[PET-OMat-S (machine-learned potential)] CuPt-ordered InSb0.5As0.5 (R3m, no. 160), +2.4% isotropic strain within the (0001) plane: energy relative to the unstrained structure = 10.63 meV per atom, mean in-plane stress (negative in compression) = 2.025 GPa
[LDA] Mn2Al2PbSi (P4mm): total magnetic moment per atom = 0.45 μB per atom
[PBE] CdSiTi2 (Imma, no. 74): near-Fermi-level density of states (DOS, window half-width ≈ 0.4 eV) = 0.826 states/eV per atom
[PBEsol] N7NbTi6 (R-3m, no. 166): near-Fermi-level density of states (DOS, window half-width ≈ 0.4 eV) = 0.430 states/eV per atom
[r²SCAN] ordered InGa0.5Al0.5S3 (P-6m2, no. 187), at p = 1.5 GPa (remark: doubtful): directionally averaged hole effective mass (harmonic mean) = 1.008 m_e
[r²SCAN] HfZrO4 (P-4m2) (remark: without LO-TO splitting): top zone-centre optical mode = 666 cm^-1
[PBEsol] RuNiCl6, sheet: ionisation energy = 6.26 eV
[PBEsol] ordered NiGe0.25Si0.75 (R3, no. 146), +3% isotropic strain within the (0001) plane: volume per atom = 11.8 Å³/atom
[PBEsol] TiSiO4 (P321) (remark: doubtful): unit-cell parameter a = 5.323 Å, unit-cell edge length c = 9.283 Å, average distance from the Ti site to its 4 nearest neighbors = 1.805 Å
[HSE06@PBE] YIn3O6 (R3): calculated energy gap = 3.49 eV
[PET-OMat-S (machine-learned potential)] Ti2AgCu (P4mm): bulk elastic modulus = 117 GPa
[PBEsol] ordered PtGe0.125Si0.875 (Cm, no. 8), +1% isotropic strain within the (010) plane: calculated energy gap = 0.00 eV
[GW (G0W0 from PBEsol)] CdI2-type HfSe2: calculated energy gap = 0.91 eV; vs experimental value: band gap 1.13 eV (CdI2 type, indirect, optical absorption)
[r²SCAN] ordered Cd0.375Hg0.375Zn0.25Se (Cmm2, no. 35): Debye temperature from elastic wave velocities = 182.1 K
[PBEsol] TiPt3Si4 (Pm), -1.5% biaxial strain in the (001) plane (remark: doubtful: the average over energy may be far from the value at the Fermi level itself, and can even change the other way): near-Fermi-level density of states (DOS, window half-width ≈ 0.2 eV) = 0.571 states/eV per atom
[PBE] ordered Mg0.5Cd0.5S (R-3m, no. 166): calculated minimum direct band gap = 1.547 eV